Calculated properties

transition-state theory on rev-vdW-DF2//r2SCAN+rVV10 (no better than guessing on published processes) gives the initial uptake of methoxo(methyl)bis(methylcyclopentadienyl)hafnium after the inhibitor acetylacetone (enol) (100 Pa; a layer with a one-molecule gap in each cell wherever it stays) on bare W(110) versus amorphous SiO2 with 4.1 OH per nm² (precursor at 10 Pa) (remark: this method missed its lab check on sticking probabilities; first steps on ideal surfaces, not a film's selectivity; one patch of a glass that a learned potential made; the limits are for a further step that takes 1 s or no time; the reference surface relaxed to a lower form; the slab has a lower form; this approach missed its lab check on selectivity; uptake on W(110) may be too low) a lower bound on log10(r_uptake on W(110) / r_uptake on SiO2) at 150 °C of -18.2, a lower bound on log10(r_uptake on W(110) / r_uptake on SiO2) at 250 °C of -17.9, a lower bound on log10(r_uptake on W(110) / r_uptake on SiO2) at 350 °C of -17.2, an upper estimate of log10 of the uptake rate on W(110) relative to SiO2 at 150 °C of 0.1, an upper estimate of log10 of the uptake rate on W(110) relative to SiO2 at 250 °C of -4.8 and an upper estimate of log10 of the uptake rate on W(110) relative to SiO2 at 350 °C of -4.1.